crystal, symmetry, method, remark, "E_mix (ref. InSe and GaSe, both C2/m) [meV atom⁻¹]"
InGaSe2, P1, PBE+D3(BJ), doubtful: the cell and its end members may not have kept one structure, 6.601